Calculated properties

With r2SCAN molecular dynamics, we obtain for the recoil ejection of Cu from the surface of adsorbate-free Cu(111) (5.187 eV of kinetic energy imparted along the outward normal to the outermost Cu, bound to the surface by 9 Cu–Cu bonds, 0.66 nm² supercell at 0 K, one MD run) (remark: may be off, as the trajectory didn't conserve energy well) a magnetic moment within the Cu's atomic spheres (at 132.1 fs) of 0.21 μB and a magnetic moment within the Cu's atomic spheres (at 167.97 fs) of 0.27 μB.